Simulation summary

K2WO4 (C2/m) by GGA-PBEsol => calculated bandgap 4.5 eV
body-centered cubic molybdenum(111), 7.2 Å slab by GGA-PBE (remark: doubtful: it includes the strain energy of another functional's geometry) => surface energy per unit area 3.1 J/m^2 [expt.: Mo (bcc, Im-3m): mean surface energy 2.2 J/m²]
lanthanum lutetium oxide, (11$\bar{2}$0)-oriented film, around 8 Å in thickness, indices relative to the ordered structure's axes, outermost La exchanged for Sc by SCAN => EA 2.0 eV
Si$_{2}$Ge$_{5}$C (P3m1) by MS2 => mean density of states in a window of roughly ±0.4 eV centred on E$_{F}$ 0.086 states/eV per atom